DFT results

gas-phase dissociative electron attachment e⁻ + ZrCl3(OSiMe3) → ZrCl2(OSiMe3) + Cl⁻ by B2GP-PLYP-D3(BJ)//ωB97X-D3(BJ) (remark: not checked against measurements) => thermochemical threshold E$_{th}$(0 K) 1.57 eV
dissociative electron capture by gaseous CoF$_2$Cl to give CoFCl + F⁻ by CCSD(T)//ωB97X-D3(BJ) (remark: not checked against measurements) => thermochemical threshold E$_{th}$(0 K) -0.25 eV
CaF⁺ formation from gas-phase CaF$_2$ (e⁻ + CaF$_2$ → CaF⁺ + F + 2e⁻) by r2SCAN-D4//ωB97X-D3(BJ) (remark: not checked against measurements) => thermochemical threshold E$_{th}$(0 K) 11.71 eV
the gas-phase dissociative electron attachment e⁻ + PFBr2 → PFBr + Br⁻ by CCSD(T)//ωB97X-D3(BJ) (remark: not checked against measurements) => thermochemical threshold E$_{th}$(0 K) -0.55 eV
the gas-phase ion-pair formation e⁻ + SH(NEtMe) → S(NEtMe)⁺ + H⁻ + e⁻ by ωB97M-V//ωB97X-D3(BJ) (remark: not checked against measurements) => thermochemical threshold E$_{th}$(0 K) 9.71 eV
the gas-phase dissociative ionization e⁻ + MoCl(CO)5 → MoCl(CO)4⁺ + CO + 2 e⁻ by PBE0-D3(BJ)//ωB97X-D3(BJ) (remark: not checked against measurements; a ground state's spin is unsure) => thermochemical threshold E$_{th}$(0 K) 9.21 eV
the gas-phase dissociative electron attachment e⁻ + GeMe(SiH3) → GeMe⁻ + SiH3 by B2GP-PLYP-D3(BJ)//ωB97X-D3(BJ) (remark: not checked against measurements) => thermochemical threshold E$_{th}$(0 K) 1.65 eV
the gas-phase dissociative ionization e⁻ + MoCl2Br3 → MoCl2Br2⁺ + Br + 2 e⁻ by r2SCAN-D4//ωB97X-D3(BJ) (remark: not checked against measurements) => thermochemical threshold E$_{th}$(0 K) 9.84 eV
the gas-phase dissociative electron attachment e⁻ + HfHCl3 → HfHCl2 + Cl⁻ by PBE0-D3(BJ)//ωB97X-D3(BJ) (remark: not checked against measurements) => thermochemical threshold E$_{th}$(0 K) 1.83 eV
the gas-phase ion-pair formation e⁻ + AlHF → AlH⁺ + F⁻ + e⁻ by r2SCAN-D4//ωB97X-D3(BJ) (remark: not checked against measurements) => thermochemical threshold E$_{th}$(0 K) 10.28 eV
gas-phase dissociative ionization e⁻ + Ru(CO)4(CNMe) → Ru(CO)3(CNMe)⁺ + CO + 2 e⁻, CNMe: methyl isocyanide by r2SCAN-D4//ωB97X-D3(BJ) (remark: not checked against measurements) => thermochemical threshold E$_{th}$(0 K) 8.39 eV
the gas-phase dissociative electron attachment e⁻ + InBr3(thf) → InBr2(thf)⁻ + Br, thf: tetrahydrofuran by ωB97M-V//ωB97X-D3(BJ) (remark: not checked against measurements) => thermochemical threshold E$_{th}$(0 K) 0.53 eV
Hf(NH$_2$)(g) + e⁻ → Hf(g) + NH$_2$⁻(g) by CCSD(T)//ωB97X-D3(BJ) (remark: not checked against measurements; an atom's spin-orbit lowering may be too small) => thermochemical threshold E$_{th}$(0 K) 3.73 eV
formation of the OH⁺ fragment ion via e⁻ + Ir(OH) → Ir + OH⁺ + 2e⁻ in the gas phase by ωB97M-V//ωB97X-D3(BJ) (remark: not checked against measurements) => thermochemical threshold E$_{th}$(0 K) 16.34 eV
gas-phase Br⁺ formation via e⁻ + SBr → S + Br⁺ + 2e⁻ by ωB97M-V//ωB97X-D3(BJ) (remark: not checked against measurements) => thermochemical threshold E$_{th}$(0 K) 14.21 eV
the gas-phase dissociative electron attachment e⁻ + Hf(NMe2)2(OMe) → Hf(NMe2)(OMe)⁻ + NMe2 by B2GP-PLYP-D3(BJ)//ωB97X-D3(BJ) (remark: not checked against measurements) => thermochemical threshold E$_{th}$(0 K) 3.73 eV
the gas-phase dissociative ionization e⁻ + GaCl(OH)2 → GaCl(OH) + OH⁺ + 2 e⁻ by CCSD(T)//ωB97X-D3(BJ) (remark: not checked against measurements) => thermochemical threshold E$_{th}$(0 K) 17.32 eV
the gas-phase dissociative electron attachment e⁻ + Cr(CO)5 → Cr(CO)4⁻ + CO by B2GP-PLYP-D3(BJ)//ωB97X-D3(BJ) (remark: not checked against measurements; spin-contaminated) => thermochemical threshold E$_{th}$(0 K) 0.10 eV
gas-phase dissociative ionization e⁻ + StBu → (CH3)2CS⁺ + CH3 + 2 e⁻, parent molecule: tert-butanethiyl radical by ωB97M-V//ωB97X-D3(BJ) (remark: not checked against measurements) => thermochemical threshold E$_{th}$(0 K) 9.83 eV
EI fragmentation Bi(SiH$_3$)$_2$ + e⁻ → [SiH$_3$]⁺ + Bi(SiH$_3$) + 2e⁻ (gas phase) by CCSD(T)//ωB97X-D3(BJ) (remark: not checked against measurements) => thermochemical threshold E$_{th}$(0 K) 9.97 eV
gas-phase dissociative ionization e⁻ + NiF(acac) → Ni(acac) + F⁺ + 2 e⁻, acac: acetylacetonato by ωB97M-V//ωB97X-D3(BJ) (remark: not checked against measurements) => thermochemical threshold E$_{th}$(0 K) 22.06 eV
electron-impact fragmentation of B(OH)$_2$ gas into the positive ion B(OH)⁺ and the negative ion OH⁻ by r2SCAN-D4//ωB97X-D3(BJ) (remark: not checked against measurements) => thermochemical threshold E$_{th}$(0 K) 12.21 eV
the gas-phase dissociative electron attachment e⁻ + AsO2Br → AsO2 + Br⁻ by CCSD(T)//ωB97X-D3(BJ) (remark: not checked against measurements) => thermochemical threshold E$_{th}$(0 K) -1.15 eV
gas-phase dissociative electron attachment e⁻ + SnEt2Cl2 → SnEtCl2 + C2H5⁻ by r2SCAN-D4//ωB97X-D3(BJ) (remark: not checked against measurements) => thermochemical threshold E$_{th}$(0 K) 2.79 eV
gas-phase ion-pair formation e⁻ + dmae → (CH3)2NCH2CHO⁺ + H⁻ + e⁻, parent molecule: 2-dimethylaminoethoxyl radical by r2SCAN-D4//ωB97X-D3(BJ) (remark: not checked against measurements) => thermochemical threshold E$_{th}$(0 K) 7.96 eV
formation of the ReO$_2$Br⁺/O⁻ ion pair in electron collisions with free ReO$_3$Br molecules by PBE0-D3(BJ)//ωB97X-D3(BJ) (remark: not checked against measurements) => thermochemical threshold E$_{th}$(0 K) 14.10 eV
dissociative electron capture by gaseous InClBr$_2$ to give InClBr + Br⁻ by ωB97M-V//ωB97X-D3(BJ) (remark: not checked against measurements) => thermochemical threshold E$_{th}$(0 K) -0.12 eV
the gas-phase dissociative electron attachment e⁻ + Hf(NMe2)(OEt) → Hf(OEt) + NMe2⁻ by ωB97M-V//ωB97X-D3(BJ) (remark: not checked against measurements) => thermochemical threshold E$_{th}$(0 K) 3.35 eV
the gas-phase ion-pair formation e⁻ + Ir(PH3) → Ir⁻ + PH3⁺ + e⁻ by CCSD(T)//ωB97X-D3(BJ) (remark: not checked against measurements) => thermochemical threshold E$_{th}$(0 K) 10.33 eV
gas-phase dissociative ionization e⁻ + As(vinyl)2 → As(vinyl)⁺ + C2H3 + 2 e⁻ by B2GP-PLYP-D3(BJ)//ωB97X-D3(BJ) (remark: not checked against measurements) => thermochemical threshold E$_{th}$(0 K) 11.23 eV
gas-phase dissociative electron attachment e⁻ + IrCp(C2H4)(CO) → IrCp(C2H4)⁻ + CO by r2SCAN-D4//ωB97X-D3(BJ) (remark: not checked against measurements) => thermochemical threshold E$_{th}$(0 K) 2.02 eV
SiF$_2$⁻ formation through loss of neutral SH in DEA to gaseous SiF$_2$(SH) by r2SCAN-D4//ωB97X-D3(BJ) (remark: not checked against measurements) => thermochemical threshold E$_{th}$(0 K) 1.58 eV